Calculated properties

crystal, case, functional, remark, "log10 of the net rate per site in s⁻¹, ignoring competing reactions (150 °C)", "log10 of the net rate per site in s⁻¹, ignoring competing reactions (250 °C)", "log10 of the net rate per site in s⁻¹, ignoring competing reactions (350 °C)", "log10 of the net rate per site in s⁻¹, ignoring competing reactions (450 °C)"
amorphous SiO2 with 4.1 OH per nm², "reaction O-H* + SiH3Cl → O-SiH3* + HCl, 1.45 nm² cell, gas at 10 Pa", transition-state theory on r2SCAN+rVV10, this method missed its lab check on sticking probabilities; one patch of a glass that a learned potential made; the adsorbed and transition states count from slightly different forms of the surface; the reference surface relaxed to a lower form; the slab has a lower form, -5.6, -4.5, -3.7, -3.1